First-principles data

Q: What does r2SCAN give for AgCd3Hf3F20 (space group P63/m)?
A: The energy above hull (E_hull) is 4 meV/atom, the cohesive energy is 4.82 eV per atom and the mass density is 5.61 g/cc.

Q: What does r2SCAN give for tetragonal Zn6ScY (space group P4/mmm)?
A: The modulus of elasticity in shear is 37.7 GPa, the Young's modulus of elasticity is 98.4 GPa, the lateral contraction ratio ν is 0.30, the mass density is 6.55 g/cc, the bulk modulus is 83.5 GPa and the universal anisotropy index (5G_V/G_R + K_V/K_R − 6) is 0.36.